Calculated properties

[DFT (r2SCAN)] Zn2GaTe3I in Cm, No. 8: E_f = -0.54 eV/atom
[DFT (r2SCAN)] CsAs4F13 in I-4, No. 82: E_f = -2.40 eV/atom
[r²SCAN+rVV10] Ba2CdTe in Fm-3m, No. 225: E_f = -0.93 eV/atom
[r²SCAN+rVV10] half-Heusler ScNiBi in F-43m: E_f = -0.71 eV/atom